vacant O site near the boundary between non-crystalline HfO$_{2}$ and non-crystalline InGaZn$_{4}$O$_{7}$, distance to interface 1 = 5.5 Å, in a-InGaZn$_{4}$O$_{7}$, nearest neighbors 1 × In, 3 × Zn; HISS (remark: one site in one model; shallow levels aren't counted; a nearby site is lower; a lower state of another sort isn't counted; a lower structure may be missing); stable charge with the Fermi level at the VBM of amorphous InGaZn4O7 2 e; stable charge with the Fermi level at the CBM of amorphous InGaZn4O7 0.00 e
Sn on Zn's site near the interface of amorphous Al2O3 on amorphous InGaZn4O7, 0.3 Å into the amorphous InGaZn4O7 from interface 1; TASK (remark: one site in one model; shallow levels aren't counted); stable charge with the Fermi level at the VBM of amorphous InGaZn4O7 2 e; stable charge with the Fermi level at the CBM of amorphous InGaZn4O7 0.00 e